Simulation summary

PbSiC2 in P6_3mc by DFT (PBE) => calculated direct band gap 0.597 eV
Ga7P6As in Imm2, -2% uniaxial strain along [100] by DFT (PBE) => calculated direct band gap 1.223 eV
silicon carbide in Imm2 by DFT (PBE) => calculated direct band gap 1.141 eV; vs measured: SiC (3C, F-43m): smallest direct gap = 6.0 eV (298 K)
Zn3CdMg2Se6 in P3m1, +1% (11-20) biaxial strain, out-of-plane dimension fixed by PBE0@PBE => calculated direct band gap 2.693 eV
ordered Hf0.5Ti0.5O2 in P4/nbm, P4/nbm before relaxation by r2SCAN0 => calculated direct band gap 5.875 eV
ordered Sn0.5Ge0.5Se0.5Te0.5 in R3m, +1% uniaxial deformation along [0001] by HSE06@PBE => calculated direct band gap 0.680 eV
ordered RbCaAs0.5Sb0.5 in P4mm, under biaxial strain of +1.5% in the (001) plane by HSE06@PBE => calculated direct band gap 2.117 eV
ordered Ga0.75Al0.25As in P-4m2, under biaxial strain of -1% in the (001) plane by PBE0+D4 => calculated direct band gap 2.277 eV; vs measured: Ga0.75Al0.25As (alloy, F-43m): band gap = 1.81 eV (film, 300 K, direct, reflectivity)